compound	system	method	shortest Zr-Rh distance from the solute [Å]	shortest Zr-Al distance from the solute [Å]	net Bader charge of the Zr solute [e]	site volume of the Zr solute from Voronoi tessellation [Å³]
Zr substituting for Al at the Σ3 (112)[11̄0] symmetric tilt grain boundary in RhAl with the CsCl structure	most stable site, one solute atom per 0.87 nm²	DFT-r2SCAN	2.62	3.07	1.71	14.9